In$_2$V$_3$HfC$_2$ (space group P3m1, trigonal) | DFT (PBEsol) | elastic constant C33 266.6 GPa | elastic constant C44 105.7 GPa | Poisson's ratio (Hill average) 0.237 | longitudinal speed of sound in a polycrystal 5.658 km/s | transverse speed of sound in a polycrystal 3.320 km/s | elastic Debye temperature 454.6 K
Zn$_2$Ag$_2$CaBa (11$\bar{2}$0) surface (space group P$\bar{3}$m1, trigonal), 7.0 Å thick film | r2SCAN+SOC | density of states within about 0.2 eV of the Fermi level 0.620 states/eV per atom
In$_2$ZnZr$_3$ (110) surface (space group P4/mmm, tetragonal), 8.7 Å thick film | HSE06 hybrid DFT | calculated band gap 0.00 eV
LaCa (110) surface (space group P4/nmm, tetragonal), 7.9 Å thick film | r2SCAN meta-GGA | mean distance to the nearest neighbour 3.641 Å | distance between the film's outermost nuclei 5.529 Å | shortest distance between two atoms 3.444 Å
NiPd$_3$Fe$_2$ (100) surface (space group C2/m, monoclinic), 11.8 Å thick film | DFT (PBEsol) | work function 4.41 eV
Fr$_4$OCl$_2$ (space group I4/mmm, tetragonal) | PET-MAD-S 1.6 (machine-learned potential) (remark: without LO-TO splitting) | highest zone-center phonon frequency 173 cm⁻¹
Au4In2Sb (space group R-3m), (11-20) surface, 3.6 Å film | HSE06 hybrid DFT | density of states within about 0.2 eV of the Fermi level 0.437 states/eV per atom
Pt$_2$Ti$_2$SSe$_7$ (space group P3m1, trigonal), neutral V$_{\mathrm{Pt}}$ (site 2 of 2), calculated in a cell of 36 atoms | r2SCAN+SOC (remark: doubtful: the average over energy may be far from the value at the Fermi level itself, and can even change the other way) | density of states within about 0.4 eV of the Fermi level 0.352 states/eV per atom